r2SCAN ΔSCF on r2SCAN+rVV10 geometries run on amorphous SiO2 with 4.1 OH per nm², C atom (bonded to 3 H and Al) of intact adsorbed AlMeCl2, coverage 0.69 per nm² (remark: its lab check passed, but had no case like this; one small patch, and a learned potential made the glass; the surface is metastable, as it has a lower form) finished: C 1s XPS peak position on a binding-energy scale zeroed at the adsorbate-free surface's vacuum level and calibrated with one measured line = 289.05 eV
HSE06 ΔSCF on r2SCAN+rVV10 geometries run on monoclinic HfO₂(1̄11) hydroxylated to 2.3 bridged and 2.3 terminal OH groups/nm², C atom (in C4H12NSi; bonded to 3 H and N; one of 2 alike) of the adsorbed product of the step O-H* + SiMe2(NMe2)2 → O-SiMe2(NMe2)* + HNMe2, 0.76 nm⁻² coverage (remark: its lab check passed, but had no case like this; the product may have lower forms) finished: C 1s XPS peak position on a binding-energy scale zeroed at the adsorbate-free surface's vacuum level and calibrated with one measured line = 290.53 eV